DFT results

We ran r2SCAN ΔSCF on r2SCAN+rVV10 geometries on a surface Co atom (bonded to 9 Co, and to 2 C of the adsorbate; 0.1 Å above the adsorbate-free surface's top heavy atom; one of 3 alike) beside intact adsorbed thiophene on bare (0001)-oriented cobalt surface (adsorption density 1.19 nm⁻²) (remark: its lab check passed, but had no case like this; its calibration, in a metal, may not carry over; at best metastable, as a reacted form is lower; about the mean of a spin-split line) and found that its core-level Co 2p3/2 binding energy (from the Fermi level, calibrated to one measured line) is 778.32 eV.
We ran RPBE ΔSCF on r2SCAN+rVV10 geometries on a surface Co atom (bonded to 7 Si, and to In of the adsorbate; 0.6 Å below the adsorbate-free surface's top heavy atom; one of 3 alike) beside reacted InMe3 (split into CH3In (on Co and Si), CH3 (on Co and Si) and CH3 (on Si)) on CoSi₂(111) (bare, Si-Co-Si termination) (adsorption density 0.91 nm⁻²) (remark: its lab check passed, but had no case like this; its calibration, in a metal, may not carry over; other products may be lower) and found that its core-level Co 2p3/2 binding energy (from the Fermi level, calibrated to one measured line) is 778.38 eV.